- kyawthuite (bismuth antimonate): r²SCAN orientation-averaged linear CTE (1000 K) 10.5 ppm/°C
- NbSiAs (space group P4/nmm), mobile holes (h⁺): r2SCAN + SOC (remark: The undoped crystal's own electrons and holes change the coefficient by 10 μV/K or more up to 10²¹ per cm³ at 300 K, up to 10²¹ at 600 K and up to 10²¹ at 900 K, and the second set's often at heavier doping and lower temperature too. Those values, of which some even have their sign reversed, hang on the overlap, and on giving electrons and holes the same relaxation time. r2SCAN can close a real gap. HSE06 gives these bands no gap) Seebeck coefficient at 600 K and a carrier concentration of 1e+18 cm⁻³ -6 μV K⁻¹, Seebeck coefficient at 600 K and a carrier concentration of 1e+19 cm⁻³ -5 μV K⁻¹, Seebeck coefficient at 600 K and a carrier concentration of 1e+20 cm⁻³ -2 μV K⁻¹, Seebeck coefficient at 600 K and a carrier concentration of 1e+21 cm⁻³ 18 μV K⁻¹
- SD-Li2PO2N: r²SCAN high-frequency relative permittivity 2.85, lattice contribution to the permittivity ε_latt 3.44, optical index n 1.69, optical anisotropy Δn 0.119, sub-gap reflectivity R 0.066, electronic polarizability 5.20 Å³ per formula unit
- scheelite-type ScVO4 (space group I41/a): r²SCAN wavenumber of the most intense Raman band 839 cm^-1, area percentage of the strongest Raman peak 31, scattering efficiency of the strongest Raman-active phonon 920 ×10⁻⁹ per cm per sr, summed Raman efficiency ΣS_i (all peaks) 2900 ×10⁻⁹ per cm per sr, average electronic permittivity ε_el 5.53